With rev-vdW-DF2, we obtain for the band of the symmetric C-H stretch of CH3 bonded to Si (3 modes per cell) at the reacting site before the step O-H* + HfCl4 → O-HfCl3* + HCl on α-cristobalite SiO2(101) surface with 2.4 trimethylsiloxy and 2.4 OH groups per nm² (simulation cell of 1.6 nm²) (remark: one of several forms of this termination) an average length of the stretching bonds of 1.103 Å.